Simulation summary

When NaCl-type GaN with zinc substituting for 8.33% of the cations and oxygen for 8.33% of the anions (fully relaxed, single Ga₄₄Zn₄N₄₄O₄ SQS) is calculated with r²SCAN+rVV10 (remark: not checked against measurements), the lattice parameter a is 4.220 Å.

When an H on metal at an O vacancy holding two H (charge 0) in a-InGaZnO₄ (cooling rate 270 K/ps) is calculated with HSE06 on r²SCAN geometries (remark: such values missed their lab check, which had only other elements; a learned potential made the glass; some sites include a lasting rearrangement of the glass), the mean magnitude of the ²H quadrupolar coupling constant C_Q over 16 sites is 0.071 MHz, the minimum magnitude of the ²H quadrupolar coupling constant C_Q over 16 sites is 0.040 MHz, the max abs(C_Q) for ²H over 16 sites is 0.105 MHz, the spread (1 s.d.) in the absolute value of the nuclear quadrupole coupling constant C_Q of ²H among 16 sites is 0.015 MHz, the size of the quadrupole coupling C_Q of ²H (mean over the 4 sites where it's bonded to 1 Ga and 1 Zn) is 0.075 MHz and the size of the quadrupole coupling C_Q of ²H (mean over the 3 sites where it's bonded to 1 In and 1 Ga) is 0.079 MHz.

When hydrolytic cleavage of the silicon–oxygen bond of the SiO₂ model compound Si(OSiH₃)₂F-OSiH₃ facilitated by aqueous NH₃ (3 additional explicit H₂O, etchant at 1 mol L⁻¹, associative reaction path) is calculated with LC-ωPBE-D3(BJ)/SMD//B3LYP-D4 (remark: this method missed its lab check), the effective activation Gibbs energy at 25 °C (maximum rise above the lowest preceding minimum, reactants included) is 59.7 kJ mol⁻¹ and the log10 of the per-bond transition state theory rate in s⁻¹ at 25 °C in 1 M etchant is 2.3.

We ran RPA@PBEsol on r²SCAN+rVV10 geometries on an AbA CbC-stacked heterobilayer of Janus H-WSTe (Te-W-S from bottom to top) on WSe₂ (stacking order: bottom → top, anions: uppercase, in-plane lattices: strained to match) (remark: not checked against measurements; sensitive to the layer spacing, which this method didn't relax) and found that its relative energy with respect to AbA BaB stacking is 34.63 meV per unit cell.

We ran r²SCAN+rVV10//rev-vdW-DF2 on BH₂OC(CF₃)(CHC(CF₃)(O))* → hfac* + BH₂* on Ru(0001) (hfac: hexafluoroacetylacetonate) (remark: the same calculation in rev-vdW-DF2 missed its lab check) and found that its activation barrier relative to the adsorbed reactant is 0.74 eV and its apparent activation barrier, referenced to the gas-phase reactant is -3.18 eV.

When a shorted capacitor of wurtzite Al0.67Sc0.33N (0001) between Pt(111) electrodes (16 cation planes thick, ordered alloy with zigzag chains of the rarer cation, fcc Pt strained to fit the film, abrupt single-domain model) is calculated with spin-polarized r²SCAN+rVV10 on geometries relaxed without spin (remark: the same calculation in HSE06 missed its lab check), the Φ_n (P pointing away from the interface) is 1.86 eV, the electron Schottky barrier height with polarization pointing toward the interface is 2.19 eV, the φ_Bp at the interface where P points from the electrode into the film is 1.45 eV and the depth of the valence-band maximum below the electrode Fermi level (P toward the interface) is 1.13 eV.

We ran r²SCAN+rVV10 on the reaction O-H* + SiPh(OMe)3 → O-Si(OMe)3* + C6H6 (first ligand exchange) on α-cristobalite SiO₂(101) with 4.9 Q3 silanols (single Si-OH) per nm² (cell cross-section 1.63 nm² parallel to the surface) and found that its interatomic distance of the newly created Si-O bond in the reaction product is 1.61 Å.

We ran harmonic transition-state theory on r²SCAN+rVV10//rev-vdW-DF2 on O₂* dissociation to 2 O* on Cp/Rh(111) at 1.3 Cp/nm² (1.57 nm² of surface per periodic cell) (remark: the same calculation in rev-vdW-DF2 missed its lab check on clean surfaces' barriers; any barrier to entering the layer is left out; the slab's lower magnetic state isn't used) and found that its log10(reaction probability per collision from the gas) at 300 °C, site blocking by the layer ignored is 0.0.

We ran ωB97X-D3(BJ) on gaseous PMe2(SMe)⁺ (doublet, cation of: (methanethiolato)dimethylphosphine) and found that its zero-point vibrational energy is 3.154 eV.

We ran ωB97M-V//ωB97X-D3(BJ) on the gas-phase dissociative ionization e⁻ + BF2I → BFI + F⁺ + 2 e⁻ (remark: not checked against measurements) and found that its thermochemical threshold at 0 K is 24.60 eV.

We ran harmonic transition-state theory on optB88-vdW//rev-vdW-DF2 on the reaction IrO(cod)* → Ir(cod)* + O* on Ir(211) (cod: 1,5-cyclooctadiene) (remark: the same calculation in rev-vdW-DF2 missed its lab check on barriers) and found that its log10(k_1/s⁻¹), forward step, T = 200 °C is 10.8, its log10(k_1/s⁻¹), forward step, T = 300 °C is 11.3, its log10(k_1/s⁻¹), forward step, T = 400 °C is 11.6 and its common logarithm of the rate constant of the back reaction in s⁻¹ per site, at 300 °C and unit coverages is 3.9.

When one H2O molecule in amorphous SiBCN (hydrogen content 8 at.%, cell composition Si₂₈B₂₄N₅₄C₈H₁₀) (saddle-point configuration, bottleneck ring of one model cell (3 Si, 4 B, 1 C, 6 N), center-to-nearest-atom distance 1.63 Å in the undisturbed glass, minimum contact distance 1.64 Å (H···N)) is calculated with r²SCAN+rVV10 (remark: the glass is a bond-switching model; for the intact gas, which may also react with the glass), the ω_harm of the guest (highest mode, fixed host) is 3470 cm⁻¹, the ω_harm of the guest (2nd highest mode, fixed host) is 3360 cm⁻¹, the 3rd highest harmonic eigenfrequency of the guest with the glass immobilised is 1710 cm⁻¹, the ω_harm of the guest (4th highest mode, fixed host) is 880 cm⁻¹, the ω_harm of the guest (5th highest mode, fixed host) is 750 cm⁻¹ and the ω_harm of the guest (6th highest mode, fixed host) is 620 cm⁻¹.

When an Al vacancy in Al₃Ni (Pnma) (crystallographic Al site with multiplicity 4 and Wyckoff letter c) is calculated with PBEsol + dilute-defect thermodynamics (remark: not checked against measurements), the effective energy of formation of the defect at low temperature, stoichiometric crystal is 1.59 eV.

We ran rev-vdW-DF2 on the reaction SiClF* → SiCl* + F* on Si-terminated NbSi2(10-12) (remark: not checked against measurements) and found that its ΔE_rxn (species adsorbed separately) is -0.39 eV.

When a near-interface C dangling bond (top-layer C_Si, three C–C back bonds) in model 4 of polar-face 4H-SiC/SiO₂ (0.9 Å into the 4H-SiC from interface 1, the Si face, (0001), of 4H-SiC against SiO2, total charge +1, reaction: C-H + H on an anion → bare C + H2) is calculated with r²SCAN + harmonic transition-state theory (remark: one path at one site in one model; the reactants have a lower arrangement; only H's modes are counted; no tunnelling; the same calculation in HSE06 missed its lab check), the k_f,H/k_f,D at 125 °C is 9.8 and the k_f,H/k_f,D at 400 °C is 3.8.

We ran ωB97M-V/SMD//B3LYP-D4 on the first intermediate in the aqueous cleavage of the Si-O bond of SiF3-OH by OH⁻ (3 further explicit waters, etchant at 1 mol/L, associative path; at this point: adduct) and found that its Si-O WBO (bond to leaving group) is 0.69, its IAO charge on the central Si atom is 2.00 e and its leaving O atom charge (IAO) is -0.89 e.